Cu1 P1 Se2 Tl2 [I-4m2] by vdW-DF2 -> calculated band gap 0.0 eV
CaSi2 [P6/mmm], on the lattice of BaSi2 by HSE06 hybrid DFT -> density of states within about 0.2 eV of the Fermi level 0.493 states/eV per atom
pyrite-type cadmium peroxide, (110) biaxial strain, ε_∥ = -3.6%, ε_⊥ = 0 by r2SCAN meta-GGA -> energy relative to the unstrained cell 30.84 meV/atom, mean in-plane stress, positive in tension -11.89 GPa
Ga1 P1 Zr2 [R-3m] by r2SCAN meta-GGA (remark: without LO-TO splitting) -> highest zone-center phonon frequency 361 cm⁻¹
Mg3HgS2Te2 [P3m1] by OFR2 -> formation energy -0.9 eV per atom
Heusler HfCo2Ga by DFT (PBEsol) -> density of states within about 0.2 eV of the Fermi level 0.436 states/eV per atom, mean Fermi velocity 3.505 10⁵ m/s, spin polarisation near the Fermi level 60.25 %, largest spin moment on one atom 0.565 μB
Ge2 Ni1 Pd2 Ru1 [P-4m2], +0.5% strain applied along the [001] axis by DFT (PBEsol) -> lowest optical phonon at the zone centre (negative if imaginary) 82.85 cm⁻¹
strontium trisulfide (SrS3) [Aea2] by PET-OMAD-S (machine-learned potential) -> formation energy -1.1 eV per atom
Cu2 Hg1 Se2 Sn1 Te2 [Fmm2], -0.5% strain applied along the [010] axis by r2SCAN meta-GGA (remark: without LO-TO splitting) -> highest zone-center phonon frequency 209 cm⁻¹
D03 Fe3Ga [Fm-3m] by PBEsol+DMFT -> largest lasting moment of a d shell in the paramagnet 2.354 μB, largest instantaneous moment of a d shell 2.631 μB
Hf2 Pt1 Se4 Te2 [P3m1] by rev-vdW-DF2 (remark: without LO-TO splitting) -> highest zone-center phonon frequency 216 cm⁻¹
magnesium tetraphosphide (MgP4) [P2_1/c], P = 7.5 GPa by DFT (PBEsol) -> lowest optical phonon at the zone centre (negative if imaginary) 114.5 cm⁻¹